Q: What does DFT (PBEsol) give for Ir/Ir(111), single adatom at a B-type step with alternating Ir and Mg edge atoms (remark: the same calculation in r2SCAN+rVV10 missed its lab check on barriers; the adatom is metastable, as it's lower once it enters or rearranges the surface; the added element's arrangement is assumed)?
A: The hopping barrier on the upper terrace is 0.450 eV, the hopping barrier along the step's foot is 0.738 eV, the barrier for descending the step by a hop, from its upper edge is 1.335 eV, the Ehrlich-Schwoebel barrier by a hop (descent saddle less terrace saddle) is 0.504 eV, the barrier for descending the step by exchange, from its upper edge is 0.472 eV and the Ehrlich-Schwoebel barrier by exchange (descent saddle less terrace saddle) is -0.359 eV.

Task: estimate the hybrid DFT (HSE06) result for O vacancy with added N near the amorphous HfO2/amorphous InGa3Zn2O8 interface (0.1 angstroms inside the HfO2 (amorphous) from interface 2) (remark: one site in one model; this method missed its lab check).
Answer: isotropic N-14 hyperfine coupling of the atom with the most spin (charge state 0) 24.6 MHz

Q: What does PBEsol on r2SCAN geometries give for an extra Ru atom in organosilicate low-k glass (SiCOH) with one methyl group bonded to each Si (Fermi level in the centre of the gap) (remark: not checked against measurements; the glass is a bond-switching model; a higher charge may be more stable)?
A: The most stable charge state is 0.00 e.

Task: estimate the DFT (r2SCAN) result for interstitial H in amorphous In-Zn oxide (In:Zn = 5:1) (mean over samples, Fermi level at the conduction band minimum, against ½H2) (remark: a learned potential made the glass; the activation energy is too high, to judge by measurements).
Answer: lowest formation energy plus long-range migration barrier (charge +1) -0.48 eV

Q: What does DD-r2SCAN give for Se on O's site in α-quartz SiO2 in P3221 (net spin 1 μB at charge +1 and 0 μB at charge 0) (remark: such values missed their lab check)?
A: The emission width at 0 K (electron capture at charge +1) is 0.64 eV and the emission width at 0 K (hole capture at charge 0) is 0.64 eV.

Task: estimate the r2SCAN with spin–orbit coupling + Boltzmann transport with a constant mean free path result for YAu2 in I4/mmm (r2SCAN structure) (remark: not checked against measurements).
Answer: transverse orbital magnetoresistance Δρ/ρ (averaged over three axes, with field times mean free path at 100 T nm) 0.43 %, transverse orbital magnetoresistance Δρ/ρ (averaged over three axes, with field times mean free path at 1000 T nm) 20 %, longitudinal orbital magnetoresistance Δρ/ρ (averaged over three axes, with field times mean free path at 100 T nm) 0.25 % and longitudinal orbital magnetoresistance Δρ/ρ (averaged over three axes, with field times mean free path at 1000 T nm) 12 %

Q: What does DFT (r2SCAN) give for Mn-doped tetragonal (P42/nmc) Hf0.5Zr0.5O2 with Mn on 9.38% of cation sites and compensating vacancies on 4.69% of O sites (zero pressure, one Zr15Hf14Mn3O61 SQS) (remark: not checked against measurements; the tetragonal cell is distorted, and is tetragonal only on average)?
A: The mean optical permittivity is 4.83.

Q: What does ωB97X-D3(BJ) give for the reactant complex of the gas-phase abstraction Cu(iPr-amd) + CH3 → Cu(CH3CH(CH2)NC(CH3)NCH(CH3)CH3) + CH4 (doublet; iPr-amd: N,N'-diisopropylacetamidinate)?
A: The entropy at 298 K and 1 bar relative to the separated reactants is -142.4 J/(mol K), the Cu-C distance (additional bond between the two reactants) is 1.92 Å, the Cu-C Mayer bond order (additional bond between the two reactants) is 1.03, the total Hirshfeld charge on the first reactant's atoms is 0.29 e and the net spin population on the first reactant's atoms is 0.86.